First-principles data

Q: What does HSE06 on r²SCAN geometries give for an O atom (of a hydroxyl; neighbours Ga at 1.88 Å (which has 4 O), Zn at 1.93 Å (4 O); H at 1.005 Å; 1.0 Å from the defect) at interstitial H (charge +1; as a hydroxyl; nearest metals Ga at 2.5 Å, Zn at 2.5 Å, Zn at 2.9 Å, In at 3.1 Å and In at 3.4 Å) in low-density amorphous InGaZnO₄ (5.24 g/cm³) (remark: such values missed their lab check; a learned potential made the glass)?
A: The quadrupole coupling C_Q of ¹⁷O is 7.14 MHz and the field-gradient asymmetry η is 0.40.